With r²SCAN+D4, we obtain for a tetrafluorosilane(110) slab (I-43m) an ionization potential of 11.04 eV.

With r²SCAN+rVV10, we obtain for the (201) surface plane of Ca<sub>2</sub>SnS<sub>4</sub> (calcium tin sulfide) (Cmmm) an ionization potential of 5.55 eV.

With r²SCAN, we obtain for the (10-14) surface plane of NaAgF<sub>2</sub> (sodium silver fluoride) (R-3m) an ionization potential of 5.62 eV.

Calculations on a gallium germanium telluride(0001) slab (R-3m) with r²SCAN+D4 yield an ionization potential of 5.17 eV.

With r²SCAN, we obtain for a BaHg<sub>2</sub>(AsO<sub>4</sub>)<sub>2</sub>(101) slab (P-1) an ionization potential of 7.05 eV.

With r²SCAN, we obtain for an AlSiTe<sub>3</sub>(0001) slab (P-31m) an ionization potential of 5.62 eV.

With r²SCAN, we obtain for the (100) surface of SiO2 (I-42d) an ionization potential of 8.66 eV. In experiments on SiO2 (amorphous), the ionisation energy is 9.4 eV.

Calculations on a vanadium monotelluride(001) slab (P4/nmm) with r²SCAN+rVV10 yield an ionization potential of 4.97 eV.

With r²SCAN+rVV10, we obtain for the (110) surface of chalcopyrite CdGeAs2 (I-42d) an ionization potential of 5.25 eV.

Calculations on a zircon-type scandium orthoarsenate(100) slab with r²SCAN yield an ionization potential of 8.03 eV.

With r²SCAN+rVV10, we obtain for a LiGeTe<sub>2</sub>(100) slab (P-1) an ionization potential of 4.65 eV.

With r²SCAN, we obtain for the (010) surface of Ba2MgO3 (C2/c) an ionization potential of 2.93 eV.

Calculations on the (10-1) surface plane of Cu<sub>2</sub>NiO<sub>3</sub> (copper nickel oxide) (C2/m) with r²SCAN+U yield an ionization potential of 5.36 eV.

With r²SCAN+U, we obtain for the (001) surface of CaZn3Fe8O16 (I-42d) an ionization potential of 5.46 eV.

With r²SCAN+U, we obtain for the (01-12) surface of MnF3 (R-3) an ionization potential of 7.54 eV.

With r²SCAN, we obtain for a Ca<sub>2</sub>C<sub>2</sub>Te(111) slab (C2/m) an ionization potential of 4.65 eV.